Computed values

formula	functional	shortest bond from adsorbate Al to surface Pt [Å]	shortest bond from adsorbate H to surface Pt [Å]	longest Al-H bond length within the adsorbate [Å]
AlH₃ adsorbate on Pt(111)	rev-vdW-DF2	2.41	1.63	1.96